DFT results

Formula & Theory & Remark & Spread (1σ) of the +1/-1 defect transition level over sites [eV] & σ of ε(+1/-1) over sites, after any downhill hop at each charge [eV] \\
\hline
interstitial H in a-InGaZnO₄ at a reduced density of 5.53 g/cm³ & HSE06 & a learned potential made the glass; not checked against measurements; the RPA puts such levels lower in energy; some of its traps are shallow in r2SCAN, and may ionise in a larger cell & 0.19 & 0.21 \\